DFT results

Compound & Case & Method & Remark & O K-edge absorption onset shift relative to the same atom without the defect [eV] & E$_{centroid}$(with defect) − E$_{centroid}$(without defect) for the same atom's O K-edge absorption [eV] \\
\hline
amorphous InGaZnO4 of low density (5.53 g/cm³) & O atom (neighbours Zn at 1.96 Å (which has 4 O), In at 2.08 Å (4 O), In at 2.13 Å (5 O), In at 2.46 Å (5 O); 2.51 Å from the defect) at an O vacancy (charge +2; the missing O was bonded to 1 In, 1 Ga and 1 Zn; nearest metals Ga at 2.0 Å, Zn at 2.1 Å, In at 2.3 Å, Ga at 2.6 Å and Ga at 3.3 Å) & LAK with a full core hole on r2SCAN geometries & such values missed their lab check; a learned potential made the glass; includes a lasting rearrangement of the glass & -0.55 & -0.35 \\